Calculated properties

Formula & Symmetry & Case & Method & Remark & Result \\
\hline
cubic GaAs & F$\bar{4}$3m, no. 216 & Ge substituting for As at the Ga core of a 90° Shockley partial, Burgers vector 1/6⟨112⟩, line along ⟨110⟩, glide plane (111), core structure: glide set, with the double-period reconstruction, one defect per 16.0 Å of line & DFT-r2SCAN & not checked against measurements; includes the potential of a charged line, which depends on the cell & ε(+1/-1) − E$_{VBM}$,bulk at the core 0.51 eV \\
hexagonal SiC & P6$_3$mc, no. 186 & Si-site Ta at the Si-core 90° partial (Shockley type, basal plane), 4H polytype, Burgers vector 1/3⟨1-100⟩, line along ⟨11-20⟩, glide plane (0001), core structure: glide set, with the double-period reconstruction, one defect per 12.3 Å of line & DFT-r2SCAN & not checked against measurements & ε(+1/0) − E$_{VBM}$,bulk at the core 1.61 eV; bulk defect level (+1/0) above E$_v$ 2.18 eV \\
cubic Si & Fd$\bar{3}$m, no. 227 & Au_Si at the 90° Shockley partial, Burgers vector 1/6⟨112⟩, line along ⟨110⟩, glide plane (111), core structure: glide set, with the single-period reconstruction, one defect per 15.4 Å of line & DFT-r2SCAN & not checked against measurements & ε(+1/0) − E$_{VBM}$,bulk at the core 0.12 eV; ε(0/-1) − E$_{VBM}$,bulk at the core 0.38 eV; bulk defect level (+1/0) above E$_v$ 0.14 eV; bulk defect level (0/-1) above E$_v$ 0.50 eV \\